{"formula": "Ru36Al54C10 in the amorphous state", "case": "melt-quenched", "xc": "PBEsol", "remark": "some light atoms bonded to each other; not fully relaxed; a learned potential made the glass", "smallest distance between two carbon atoms [Å]": 1.39, "closest C···Ru contact [Å]": 1.88, "closest C···Al contact [Å]": 1.93, "smallest distance between two ruthenium atoms [Å]": 2.63, "closest Ru···Al contact [Å]": 2.35, "smallest distance between two aluminum atoms [Å]": 2.43}